Si(111) with every top Si atom bearing a single H, etch step (*Si)2SiF2 + H2O(g) → (*Si)SiF2(OH) + *SiH (H2O breaking the Si-Si back bond; once the site has reacted with 1 HF), periodic surface cell, 1.15 nm² in area | rev-vdW-DF2//r2SCAN+rVV10 (remark: r2SCAN+rVV10 missed its lab check on barriers) | barrier height measured from the adsorbed state: 1.17 eV | energy of the TS referenced to the separated reactants: 0.97 eV | reverse activation energy: 1.61 eV | overall barrier height, max(E_j − E_i) for state j after state i: 1.17 eV
β-Si3N4(10-10) terminated with 4.5 NH2/nm² and 4.5 NH/nm², etch step (*N)2SiF2 + HF(g) + NH3(g) → (*N)SiF3 + *NH + NH3(g) (HF breaking the Si-N back bond, with NH3 as the proton's relay; once the site has reacted with 1 HF), periodic surface cell, 1.32 nm² in area | HSE06-D3(BJ)//r2SCAN+rVV10 (remark: r2SCAN+rVV10 missed its lab check on barriers; a higher saddle may lie on the way; a lower path may exist; the saddle covers only part of the step) | barrier height measured from the adsorbed state: 1.17 eV | energy of the TS referenced to the separated reactants: -0.23 eV | backward barrier from the adsorbed product state: 1.23 eV
hydrogen-covered Si0.5Ge0.5 (001) surface with 2×1 periodicity, apart from the reaction site, with in-plane lattice constrained to silicon (ε = −2.0%), reaction SiHCl3(g) → SiHCl2* + Cl* (dissociative adsorption) at the two atoms of one dimer (bare Ge and bare Ge), slab model with a 2.36 nm² lateral cell | HSE06-D3(BJ)//r2SCAN+rVV10 with a ωB97M-V cluster correction (remark: r2SCAN+rVV10 missed its lab check on barriers; one random arrangement of the alloy) | ΔE‡ (from the adsorbed state): 0.59 eV | apparent barrier referenced to separated reactants: 0.00 eV | reverse activation energy: 1.75 eV | overall kinetic barrier (largest cumulative energy climb between any state and a later one): 0.59 eV
F-covered monoclinic HfO2(-111), 18.3 F atoms/nm², ligand transfer F* + AlCl(CH3)2 → Cl* + AlF(CH3)2, which hands Cl to a top Hf atom (originally bonded to 5 F and 3 O; already with 1 Cl in place of as many F), periodic surface cell, 1.31 nm² in area | HSE06-D3(BJ)//r2SCAN+rVV10 (remark: r2SCAN+rVV10 missed its lab check on barriers; a lower path may exist; the starting surface has a lower form; the surface is metastable, as it has a lower form) | barrier height measured from the adsorbed state: 0.88 eV | energy of the TS referenced to the separated reactants: -0.65 eV | backward barrier from the adsorbed product state: 0.26 eV
α-cristobalite SiO2(101) terminated by 4.9 non-geminal single silanol groups per nm², reaction O-AlMe(OiPr)* + H → O-Al(OiPr)(CH2)* + H2 (hydrogen abstraction by a radical; following O-H* + AlMe2(OiPr) → O-AlMe(OiPr)* + CH4; the grafted Al is bonded to one O and one OH of the surface), slab model with a 1.63 nm² lateral cell | rev-vdW-DF2//r2SCAN+rVV10 (remark: not checked against measurements) | ΔE‡ (from the adsorbed state): 0.11 eV | apparent barrier referenced to separated reactants: 0.02 eV | backward barrier from the adsorbed products: 0.31 eV | energetic span of the reaction path, desorption included (largest rise from any state to a later one): 0.11 eV
bare Mo(110), reaction Mo(C6H6)2 → C12H11Mo* + H* (by C-H scission) at a full inhibitor layer of acetylacetone (enol) (bound by Hacac → C5H7O2* + ½ H2; 3.3 per nm²), 1.54 nm² cell | r2SCAN+rVV10 (remark: not checked against measurements; a spectator ligand has slipped on or left its metal) | barrier height measured from the adsorbed state: 3.25 eV
TiN(111) with a full monolayer of O at the next-layer N lattice sites and 1/3 ML H bonded to O, reaction OH* + BuPO3H2 → O2P(OH)Bu* + H2O (BuPO3H2 = butylphosphonic acid), 0.93 nm² of surface per supercell | rev-vdW-DF2//r2SCAN+rVV10 (remark: r2SCAN+rVV10 missed its lab check on barriers; from a constrained structure, not a true saddle) | barrier height measured from the adsorbed state: 2.46 eV | transition-state energy referenced to the reactants at infinite separation: 0.96 eV
a-Al2O3 (7.2 OH/nm²) bearing O-WCl4* from O-H* + WCl5 → O-WCl4* + HCl, reaction WCl4* + H2 → WHCl3* + HCl, 1.11 nm² of surface per supercell | HSE06-D3(BJ)//r2SCAN+rVV10 (remark: not checked against measurements; one patch of a glass that a learned potential made; the precursor's own reaction is doubtful; the slab has a lower form) | barrier height measured from the adsorbed state: 1.00 eV | transition-state energy referenced to the reactants at infinite separation: 0.99 eV | reaction energy with the products still adsorbed, referenced to the separated reactants: 0.38 eV | overall energy change of reaction from isolated reactants to isolated products: 0.89 eV | product desorption energy: 0.51 eV
H-saturated 4H-SiC(000-1) with single-bilayer steps, reaction H* + H* → H2(g) (recombinative desorption) at two neighbouring atoms of a step's edge (Si-H and Si-H), slab model with a 2.62 nm² lateral cell | ωB97M-V//r2SCAN+rVV10 (remark: r2SCAN+rVV10 missed its lab check on barriers; a spin crossing wasn't calculated) | activation energy E_a: 3.66 eV | backward barrier from the adsorbed products: 0.07 eV | energetic span of the reaction path, desorption included (largest rise from any state to a later one): 3.66 eV
Ge(100)-(2×1), with one Cl on each dimer atom, etch step (*Ge)GeCl3 + H(g) → *Ge• + GeHCl3(g) (H• breaking the last Ge-Ge back bond; once the site has reacted with 2 Cl2), 1.28 nm² cell | HSE06-D3(BJ)//r2SCAN+rVV10 with a ωB97M-V cluster correction (remark: r2SCAN+rVV10 missed its lab check on barriers; includes the strain of a crowded layer; semilocal DFT tends to lower or remove radicals' barriers) | barrier height measured from the adsorbed state: 0.42 eV | energy of the TS referenced to the separated reactants: 0.45 eV